Formula  System  Functional  Remark  Thermochemical onset at 0 K [eV]
gas-phase dissociative ionization e⁻ + Sn(CH2Ph)Cl3 → SnCl3 + CH2Ph⁺ + 2 e⁻  -  PBE0-D3(BJ)//ωB97X-D3(BJ)  not checked against measurements  9.57
gas-phase reaction e + RuH2F → RuH2⁺ + F + 2e with rearrangement of the fragment ion  -  r2SCAN-D4//ωB97X-D3(BJ)  not checked against measurements; a species has a lower, rearranged form  12.04
gas-phase electron-impact ion-pair formation B2Cl4 + e⁻ → BCl2⁺ + BCl2⁻ + e⁻  parent molecule: diboron tetrachloride  PBE0-D3(BJ)//ωB97X-D3(BJ)  not checked against measurements  10.45
gas-phase ion-pair formation e⁻ + MoO2(acac)2 → MoO2(acac)⁺ + acac⁻ + e⁻  acac: acetylacetonato  ωB97M-V//ωB97X-D3(BJ)  not checked against measurements  7.60